Calculated properties

r2SCAN meta-GGA predicts that Sc$_{4}$Co$_{4}$Ge$_{7}$ (space group I4/mmm) has a largest atomic magnetic moment of 0.77 μ_B, a μ_0M_s of 0.00 T, an unsigned degree of spin polarisation at E$_{F}$ of 0.00 % and an energy gain of the FM state over the most stable alternative spin configuration of -10 meV per magnetic atom.